Benchmark for NaPd3Si2 (Imm2)

Density
- measured: 6.68 g/cm³ (orthorhombic, directly measured, not X-ray density)
- calculated, r2SCAN meta-GGA: 6.75 g/cm³